First-principles data

Co$_{4}$RuNb (F-43m, no. 216); GGA-PBEsol; magnetic moment per atom: 0.99 μ_B/atom
CrBiCl$_{6}$ (C2, no. 5), spins up-up-down; r2SCAN+rVV10; magnetic moment per atom: 0.12 μ_B/atom
In$_{4}$Mn$_{3}$PdY$_{2}$ (P-4m2, no. 115); AM05; magnetic moment per atom: 1.11 μ_B/atom
Pd$_{2}$PtMn (P4/mmm, no. 123); GGA-PBEsol; magnetic moment per atom: 1.05 μ_B/atom
MnScCsI$_{6}$ (P312, no. 149), +3% biaxial strain in the (0001) plane; B1WC; magnetic moment per atom: 0.56 μ_B/atom
BaNiSe2O8 (R-3); r²SCAN; magnetic moment per atom: 0.17 μ_B/atom
Gd$_{2}$BaSe$_{3}$ (P-3m1, no. 164); HSE (remark: not the ground state); magnetic moment per atom: 2.44 μ_B/atom
Ti2CrN3 (I4/mmm), -2.25% biaxial strain in the (001) plane; DFT-LDA; magnetic moment per atom: 0.27 μ_B/atom
Ni$_{4}$Rh (I4/mmm, no. 139), -2% biaxial strain in the (001) plane; rVV10; magnetic moment per atom: 0.68 μ_B/atom
Pt$_{2}$Co$_{3}$W$_{3}$ (Pmm2, no. 25); HSE; magnetic moment per atom: 0.79 μ_B/atom
C$_{8}$H$_{20}$AsLiO$_{4}$ (C2/c, no. 15), at 6 GPa; mTASK; magnetic moment per atom: 0.06 μ_B/atom
OsCs$_{3}$O$_{4}$ (I4/mmm, no. 139); r²SCAN; magnetic moment per atom: 0.12 μ_B/atom
MoReS4 (P-6m2), at 0.5 GPa; DFT-LDA; magnetic moment per atom: 0.00 μ_B/atom
V$_{2}$HfTe$_{4}$ (Cm, no. 8); HSE; magnetic moment per atom: 0.00 μ_B/atom
Mn$_{5}$B$_{2}$ (C2/c, no. 15), +2% uniaxial strain along [010]; GGA-PBEsol; magnetic moment per atom: 0.25 μ_B/atom
Sr3MnN3 (P63/m), +0.5% biaxial strain in the (0001) plane; r²SCAN; magnetic moment per atom: 0.19 μ_B/atom
Fe$_{2}$K$_{6}$O$_{5}$ (Cm, no. 8), +1.6% uniaxial strain along [001]; r²SCAN; magnetic moment per atom: 0.00 μ_B/atom
Co$_{4}$Ag (I4/m, no. 87); r²SCAN; magnetic moment per atom: 1.46 μ_B/atom
NiCoV$_{2}$Si$_{2}$ (P-4m2, no. 115), +0.5% biaxial strain in the (001) plane; GGA-PBEsol (remark: doubtful); magnetic moment per atom: 0.06 μ_B/atom
PuPt3 (Pm-3m); LDA (VWN) (remark: doubtful); magnetic moment per atom: 1.09 μ_B/atom
FeMnYGe$_{2}$ (I-4m2, no. 119), +1.5% biaxial strain in the (001) plane, other dimensions held; HISS; magnetic moment per atom: 1.23 μ_B/atom
V$_{3}$ZrO$_{6}$ (R-3, no. 148), on the lattice of ZrNb3O6; GGA-PBEsol (remark: doubtful: the run may have ended in a false, metastable or unconverged electronic or spin state); magnetic moment per atom: 0.59 μ_B/atom
MoLi$_{2}$Na$_{2}$O$_{4}$ (C2/m, no. 12); GGA-PBEsol; magnetic moment per atom: 0.22 μ_B/atom
Co (Pm-3n, no. 223); GGA-PBEsol; magnetic moment per atom: 1.66 μ_B/atom; vs experiment: Co (close-packed): saturation moment per atom = 1.7 μB